PbThTe (I4/mmm) by r2SCAN meta-GGA -> electrical resistivity due to phonon scattering at room temperature in the direction of highest conductivity, calculated with r²SCAN 9.10 micro-ohm cm, ratio of the largest to the smallest principal resistivity calculated with r2SCAN 19.03, electrical resistivity due to phonon scattering at 77 K, calculated with Ziman's formula and the r2SCAN functional 2.80 micro-ohm cm, phonon-limited temperature coefficient of resistivity α (r2SCAN, 300 K) 0.34 % per K, Drude relaxation time at room temperature (r2SCAN) 20.3 fs, unscreened plasma frequency ω_p from the r²SCAN functional 4.26 eV
PbLu2C (No. 194) by r2SCAN meta-GGA -> electrical resistivity due to phonon scattering at room temperature in the direction of highest conductivity, calculated with r²SCAN 27.17 micro-ohm cm
CdAu2 (No. 71) by r2SCAN meta-GGA -> electrical resistivity due to phonon scattering at room temperature in the direction of highest conductivity, calculated with r²SCAN 6.51 micro-ohm cm, ratio of the largest to the smallest principal resistivity calculated with r2SCAN 1.16, electrical resistivity due to phonon scattering at 77 K, calculated with Ziman's formula and the r2SCAN functional 1.67 micro-ohm cm, phonon-limited temperature coefficient of resistivity α (r2SCAN, 300 K) 0.34 % per K, Drude relaxation time at room temperature (r2SCAN) 8.5 fs, unscreened plasma frequency ω_p from the r²SCAN functional 8.97 eV
CuMgGe (No. 129) by r2SCAN meta-GGA -> electrical resistivity due to phonon scattering at room temperature in the direction of highest conductivity, calculated with r²SCAN 7.67 micro-ohm cm, ratio of the largest to the smallest principal resistivity calculated with r2SCAN 1.77, electrical resistivity due to phonon scattering at 77 K, calculated with Ziman's formula and the r2SCAN functional 1.36 micro-ohm cm, phonon-limited temperature coefficient of resistivity α (r2SCAN, 300 K) 0.36 % per K, Drude relaxation time at room temperature (r2SCAN) 15.2 fs, unscreened plasma frequency ω_p from the r²SCAN functional 6.00 eV
Ir2LaB2C (No. 139) by r2SCAN meta-GGA -> electrical resistivity due to phonon scattering at room temperature in the direction of highest conductivity, calculated with r²SCAN 14.06 micro-ohm cm
Ta2MoRe (Fm-3m) by r2SCAN meta-GGA -> electrical resistivity due to phonon scattering at room temperature in the direction of highest conductivity, calculated with r²SCAN 4.52 micro-ohm cm, ratio of the largest to the smallest principal resistivity calculated with r2SCAN 1, electrical resistivity due to phonon scattering at 77 K, calculated with Ziman's formula and the r2SCAN functional 0.58 micro-ohm cm, phonon-limited temperature coefficient of resistivity α (r2SCAN, 300 K) 0.372 % per K, Drude relaxation time at room temperature (r2SCAN) 21.5 fs, unscreened plasma frequency ω_p from the r²SCAN functional 7.09 eV
PdBi2 (I4/mmm) by r2SCAN meta-GGA -> electrical resistivity due to phonon scattering at room temperature in the direction of highest conductivity, calculated with r²SCAN 37.72 micro-ohm cm, ratio of the largest to the smallest principal resistivity calculated with r2SCAN 1.23, electrical resistivity due to phonon scattering at 77 K, calculated with Ziman's formula and the r2SCAN functional 9.73 micro-ohm cm, phonon-limited temperature coefficient of resistivity α (r2SCAN, 300 K) 0.34 % per K, τ_Drude(300 K) 3.1 fs, unscreened plasma frequency ω_p from the r²SCAN functional 6.27 eV
spinel Rh2CuSe4 by r2SCAN meta-GGA -> electrical resistivity due to phonon scattering at room temperature in the direction of highest conductivity, calculated with r²SCAN 216.05 micro-ohm cm, ratio of the largest to the smallest principal resistivity calculated with r2SCAN 1, electrical resistivity due to phonon scattering at 77 K, calculated with Ziman's formula and the r2SCAN functional 37.79 micro-ohm cm, temperature coefficient of the phonon-limited resistivity at room temperature 0.357 % per K, Drude relaxation time at room temperature (r2SCAN) 5.9 fs, unscreened plasma frequency ω_p from the r²SCAN functional 1.97 eV
Be4NiGe (No. 216) by r2SCAN meta-GGA -> electrical resistivity due to phonon scattering at room temperature in the direction of highest conductivity, calculated with r²SCAN 34.48 micro-ohm cm, ratio of the largest to the smallest principal resistivity calculated with r2SCAN 1, electrical resistivity due to phonon scattering at 77 K, calculated with Ziman's formula and the r2SCAN functional 4.02 micro-ohm cm, temperature coefficient of the phonon-limited resistivity at room temperature 0.41 % per K, Drude relaxation time at room temperature (r2SCAN) 5.5 fs, unscreened plasma frequency ω_p from the r²SCAN functional 5.09 eV
half-Heusler CdCuSb by r2SCAN meta-GGA -> electrical resistivity due to phonon scattering at room temperature in the direction of highest conductivity, calculated with r²SCAN 15.48 micro-ohm cm, ratio of the largest to the smallest principal resistivity calculated with r2SCAN 1, electrical resistivity due to phonon scattering at 77 K, calculated with Ziman's formula and the r2SCAN functional 3.13 micro-ohm cm, phonon-limited temperature coefficient of resistivity α (r2SCAN, 300 K) 0.346 % per K, Drude relaxation time at room temperature (r2SCAN) 12.8 fs, unscreened plasma frequency ω_p from the r²SCAN functional 4.97 eV
L12 yttrium trialuminide by r2SCAN meta-GGA -> electrical resistivity due to phonon scattering at room temperature in the direction of highest conductivity, calculated with r²SCAN 8.19 micro-ohm cm
SnAlTh4 (No. 97) by r2SCAN meta-GGA -> electrical resistivity due to phonon scattering at room temperature in the direction of highest conductivity, calculated with r²SCAN 27.09 micro-ohm cm